PBEsol run on TiVO₄ [Pc, No. 7], biaxial ε_∥ = +3%, (010) plane finished: longest Ti–X distance (X = first-shell neighbor) = 2.234 Å, strain perpendicular to the (010) plane = -3.320 %